Within PBE, an isolated sheet of PtTe₂ is found to have a calculated band gap of 0.75 eV.
Within PBEsol, La₂CdSnO₆ (space group P4/mmm, No. 123) is found to have a calculated band gap of 0.00 eV.